First-principles data

Pd4LaCa (F-43m)
functional: r2SCAN
imaginary dielectric function ε2 (interband only) at 3 eV: 17
imaginary dielectric function ε2 (interband only) at 5 eV: 7.5

Sc4Mg5Co2 (P2/m)
functional: r2SCAN
net magnetization: 0.00 Bohr magnetons per atom

Ti2SrO5 (Cmcm)
functional: r2SCAN
abs(CQ) for Ti: 10.5 MHz
maximum titanium nuclear quadrupole resonance (NQR) frequency: 2.02 MHz

VNpCsCl6 (P312)
functional: r²SCAN+U
dNN(V–Cl): 2.52 Å
dNN(Np–Cl): 2.76 Å
dNN(Cs–Cl): 3.49 Å

Rb4BrClF2 (Imma)
functional: r²SCAN+rVV10
E_above_hull: 49 meV atom⁻¹
cohesive energy of the solid: 3.46 eV per atom
crystal density: 3.59 g/cc

AgCa2Sr (Pnma)
functional: r2SCAN
⟨V_Bader⟩(Sr): 28.5 Å^3
⟨V_Bader⟩(Ca): 26.9 Å^3
⟨V_Bader⟩(Ag): 64.9 Å^3

Bi5Sr8Cl (I-4)
functional: HSE06
calculated minimum vertical gap between the valence and conduction bands: 0.90 eV
calculated band-gap energy (incl. SOC): 0.43 eV
calculated direct band gap with SOC: 0.43 eV

TlTcH2Cl8 (C2/m)
functional: r²SCAN+rVV10
mean combined spin moment of each Tc atom and the polarization it induces: 2 Bohr magnetons

double perovskite IrCeSr2O6
functional: r2SCAN
real part ε1 of the complex permittivity for 633 nm light: 3.7
optical dielectric constant (imaginary part, 633 nm): 4.0

GaAg4 (I4/m)
functional: r2SCAN
dNN(Ag–Ga): 2.83 Å

Rh4Sr2GeSb3 (P-4m2)
functional: r2SCAN
C11: 136 GPa
C12: 55.5 GPa
C13: 94.3 GPa
C33: 152 GPa
C44: 44.7 GPa
C66: 14.9 GPa

Th3P4-type Nd3Te4
functional: r²SCAN+rVV10
5d-projected local density of states at the Fermi level per eV per neodymium atom: 1.28
5s-projected local density of states at the Fermi level per eV per tellurium atom: 0.024
5p-projected local density of states at the Fermi level per eV per tellurium atom: 0.11

PuPtBa2O6 (C2/m)
functional: r2SCAN
E_above_hull: 24 meV atom⁻¹
cohesive energy of the solid: 5.54 eV per atom
crystal density: 8.26 g/cc
heat of formation with spin-orbit effects included: -2.584 eV per atom

Zn8AuCu4 (I4/mmm)
functional: r2SCAN
atomic volume: 13.7 Å³ per atom

AlH2Cl3 (Cmcm)
functional: r²SCAN+rVV10
E_above_hull: 54 meV atom⁻¹
cohesive energy of the solid: 3.24 eV per atom
crystal density: 1.90 g/cc

Tl2CaCdF6 (P4/mmm)
functional: r2SCAN
E_above_hull: 25 meV atom⁻¹
cohesive energy of the solid: 4.01 eV per atom
crystal density: 6.47 g/cc
heat of formation with spin-orbit effects included: -2.713 eV per atom

K2AgSnCl8 (P-1)
functional: r²SCAN+rVV10
hole mass 7° off [1−10]: 13 m_e

Np2Ce2S7 (Imm2), 237Np Mössbauer spectrum
functional: r2SCAN
mean isomer shift δ with respect to NpAl2: 8 mm/s

Ru3Ta2Sc (P4/mmm)
functional: r2SCAN
dNN(Ta–Ru): 2.69 Å
dNN(Sc–Ru): 2.80 Å

LaFeNi4 (P-6m2)
functional: r2SCAN
real part ε1 of the complex permittivity for 633 nm light: -7.4
optical dielectric constant (imaginary part, 633 nm): 26

Pb2RbBr5 (I4/mcm)
functional: r²SCAN+rVV10
occupation n_4p per Rb atom: 6.0
occupied Rb 4p band center relative to the valence band maximum: -9.19 eV
occupation n_6s per Pb atom: 2.0
occupied Pb 6s band center relative to the valence band maximum: -6.36 eV
occupation n_6p per Pb atom: 1.4
occupation n_4p per Br atom: 5.5

Pd12CuAg3 (P4/mmm)
functional: r2SCAN
zz component of the Cu electric-field-gradient tensor in its principal axis system: -0.31 ×10²¹ V/m²
Cu quadrupolar asymmetry parameter ηQ: 0.00
abs(CQ) for Cu: 1.62 MHz
maximum copper nuclear quadrupole resonance (NQR) frequency: 0.811 MHz

Zn23Y6 (Fm-3m)
functional: r2SCAN
reflectance at a wavelength of 450 nm: 57 %
reflectance at a wavelength of 550 nm: 60 %
reflectance at a wavelength of 633 nm: 59 %
reflectance at a wavelength of 650 nm: 60 %

ordered RuSb0.5As1.5 (Pm)
functional: r2SCAN
atomic volume: 18.0 Å³ per atom

GaNi7Si2 (I4/mmm)
functional: r2SCAN
occupation n_3p per Si atom: 3.1
occupied Si 3p band center relative to the Fermi level: -4.49 eV

K4Cu8Te11 (C2/m)
functional: r²SCAN+rVV10
calculated E_gap: 0.00 eV

MgCuSn (P-62m)
functional: r2SCAN
calculated E_gap: 0.00 eV

RbVH2P2O6 (Cmc21)
functional: HSE06
calculated E_gap: 2.95 eV

MgZn2-type Os2Sm
functional: r2SCAN
absorption cross section per unit volume of a small sphere in water from 400 to 700 nm: 11 μm²/μm³
absorption cross section per unit volume of a small sphere in water from 700 to 1350 nm: 3.4 μm²/μm³

Rh2Sr5Sb (I4/mcm)
functional: r2SCAN
atomic volume: 31.7 Å³ per atom

AlIn2Pt2PdZr3 (Amm2)
functional: r2SCAN
occupation n_5s per In atom: 1.1
occupied In 5s band center relative to the Fermi level: -6.51 eV
occupation n_5p per In atom: 2.4
occupied In 5p band center relative to the Fermi level: -3.11 eV
occupation n_3p per Al atom: 2.3
occupied Al 3p band center relative to the Fermi level: -3.36 eV

Zr2CSb (R-3m)
functional: r2SCAN
position of the reflectivity dip: 440 nm
reflectivity at the bottom of the spectral dip: 38 %